Calculated properties

Q: What does SevenNet-l3i5 (machine-learned potential) give for TiCuIn (P6$_3$/mmc, hexagonal)?
A: The bulk elastic modulus is 114 GPa.

Q: What does LDA give for CaPtH₄ (Immm)?
A: The electron band mass is 0.21 m0.